Calculated properties

At the PBE level, AlSc4N5 (R-3m) (+2% biaxial strain in the (0001) plane) shows an energy relative to the unstrained cell of 12.85 meV/atom and a mean in-plane stress, positive in tension of 9.150 GPa.
At the PBE level, SrBeTiPb2 (No. 129) (+1.5% biaxial strain in the (001) plane) (remark: doubtful) shows a net magnetic moment of 0.28 μB/atom.